Computed values

PBE gives hcp Al (space group P6₃/mmc) an elastic stiffness coefficient c13 of 53.95 GPa, an elastic stiffness coefficient c33 of 112.9 GPa and an elastic stiffness coefficient c44 of 12.16 GPa.

PBEsol gives LiBiO₃ (space group R3c) an elastic stiffness coefficient c13 of 62.54 GPa, an elastic stiffness coefficient c33 of 173.5 GPa, an elastic stiffness coefficient c44 of 79.96 GPa, a polycrystalline Poisson's ratio ν (Hill average) of 0.221, a longitudinal sound velocity vl (polycrystalline) of 4.967 km s⁻¹ and a polycrystalline transverse sound velocity of 2.973 km s⁻¹.

optB88-vdW predicts that 1T-TiSe₂ has an elastic stiffness coefficient c13 of 14.39 GPa, an elastic stiffness coefficient c33 of 36.47 GPa, an elastic stiffness coefficient c44 of 12.56 GPa and a polycrystalline Poisson's ratio ν (Hill average) of 0.235. Measurements on it find a C33 of 39 GPa (trigonal, single crystal, inelastic neutron scattering) and a C44 of 14.3 GPa (trigonal, single crystal, inelastic neutron scattering).

PBEsol predicts that PbBi2TiO6 (space group R3) has an elastic stiffness coefficient c13 of 63.74 GPa, an elastic stiffness coefficient c33 of 70.09 GPa, an elastic stiffness coefficient c44 of 23.10 GPa, a polycrystalline Poisson's ratio ν (Hill average) of 0.404, a longitudinal sound velocity vl (polycrystalline) of 3.570 km s⁻¹ and a polycrystalline transverse sound velocity of 1.431 km s⁻¹.